Simulation summary

PBEsol run on Mg-Pd-In compound MgPdIn in F-43m, (3 3 1) face finished: specific surface energy = 1.0 J/m²